[WO2(C2H4O2)(OH)2(H2O)](aq), distorted octahedral, singlet, ligand bound by 1 carboxyl O, protonated at carboxyl O; ligand, in any protonation state: acetate by ωB97M-V/SMD//B3LYP-D4 with no outer waters → W–O(carboxyl) Wiberg bond index 0.20, lowest tungsten–oxido Wiberg bond order 1.48, largest W=O Wiberg bond index 1.71, Wiberg bond index (WBI) between W and the hydroxo ligand 0.78, Wiberg bond index (WBI) of the W–water bond 0.23